Simulation summary

With r2SCAN meta-GGA, we obtain for LaFe6Al6 [Immm] a net magnetization of 1.00 μB per atom.
Calculations on Rb<sub>2</sub>TlFeCl<sub>6</sub> [R-3m, rhombohedral] with r2SCAN+U+rVV10 shifted to the HSE06 gap yield a long-wavelength refractive index of 1.95, an ε<sub>inf</sub> of 3.81, a real part of the complex refractive index at 589 nm of 2.29, a birefringence Δn at long wavelengths of 0.075, an optical anisotropy Δn (589 nm) of 0.151 and an absorption threshold for vertical transitions at α = 1 μm⁻¹ of 2.30 eV.
With r2SCAN meta-GGA, we obtain for Mn<sub>2</sub>BiTe [P-6m2, hexagonal] a bulk resistivity times mean free path along the axis where the product is largest of 129 ×10⁻¹⁶ Ω m².
Calculations on Mg<sub>2</sub>Ag<sub>8</sub>In [Imm2, orthorhombic] with r2SCAN meta-GGA yield a plasma energy of 6.79 eV, a √⟨v_F²⟩ of 10.8 ×10⁵ m/s, a ρ<sub>0</sub> × λ of 12.0 ×10⁻¹⁶ Ω m², an ω<sub>p</sub>,min of 6.76 eV, a maximum plasma frequency of 6.83 eV and a product of resistivity and electron mean free path along the most favourable axis of 11.6 ×10⁻¹⁶ Ω m².
Calculations on C14H11N3O4 [P21] with r2SCAN+rVV10 yield a hole mass along the a-axis of 0.95 m₀.
Calculations on Cs<sub>3</sub>Sr<sub>2</sub>I<sub>2</sub>Cl<sub>5</sub> [I4/mmm, tetragonal] with r2SCAN shifted to the HSE06 gap + spin-orbit coupling yield a long-wavelength refractive index of 1.68, an ε<sub>inf</sub> of 2.84, a real part of the complex refractive index at 589 nm of 1.71, a birefringence Δn at long wavelengths of 0.018, an optical anisotropy Δn (589 nm) of 0.020 and a ν<sub>d</sub> of 34.
With r2SCAN+rVV10, we obtain for C<sub>18</sub>H<sub>14</sub>N<sub>4</sub>OS [P2<sub>1</sub>, monoclinic] a per-atom electron population of the occupied N(2p) states of 3.3, a barycentre of the filled part of the N 2p band referenced to the valence band edge E<sub>v</sub> of -5.08 eV, a per-atom electron population of the occupied S(3p) states of 3.8 and a barycentre of the filled part of the S 3p band referenced to the valence band edge E<sub>v</sub> of -4.33 eV.
Calculations on TaNb<sub>2</sub>Mn [P4/mmm, tetragonal] with r2SCAN meta-GGA yield an average QTAIM atomic volume of Ta of 18.2 Å^3, an average QTAIM atomic volume of Nb of 16.9 Å^3 and an average QTAIM atomic volume of Mn of 15.3 Å^3.
With r2SCAN+U, we obtain for CaPu<sub>4</sub>O<sub>12</sub> [C2/m, monoclinic] a per-atom electron population of the occupied Pu(6d) states of 1.5, a barycentre of the filled part of the Pu 6d band referenced to the valence band edge E<sub>v</sub> of -3.85 eV, a per-atom electron population of the occupied Pu(5f) states of 4.8, a barycentre of the filled part of the Pu 5f band referenced to the valence band edge E<sub>v</sub> of -2.04 eV, a per-atom electron population of the occupied O(2p) states of 4.5 and a barycentre of the filled part of the O 2p band referenced to the valence band edge E<sub>v</sub> of -3.01 eV.
With r2SCAN meta-GGA, we obtain for ZrTiAgAu [P4mm] a per-atom electron population of the occupied Zr(4d) states of 3.2, a barycentre of the filled part of the Zr 4d band referenced to the Fermi energy of -1.91 eV, a per-atom electron population of the occupied Ti(3d) states of 2.9, a barycentre of the filled part of the Ti 3d band referenced to the Fermi energy of -1.20 eV, a per-atom electron population of the occupied Ag(4d) states of 9.7 and a barycentre of the filled part of the Ag 4d band referenced to the Fermi energy of -5.23 eV.
Calculations on Cs<sub>5</sub>Ac<sub>2</sub>F<sub>12</sub> [C2/m, monoclinic] with r2SCAN meta-GGA yield a per-atom electron population of the occupied F(2p) states of 5.6 and a barycentre of the filled part of the F 2p band referenced to the Fermi energy of -0.89 eV.
With r2SCAN meta-GGA, we obtain for BaPtGe<sub>2</sub> [Cmcm, orthorhombic] a plasma energy of 3.87 eV, a √⟨v_F²⟩ of 6.31 ×10⁵ m/s, a ρ<sub>0</sub> × λ of 21.8 ×10⁻¹⁶ Ω m², an ω<sub>p</sub>,min of 2.29 eV, a maximum plasma frequency of 4.46 eV and a product of resistivity and electron mean free path along the most favourable axis of 16.9 ×10⁻¹⁶ Ω m².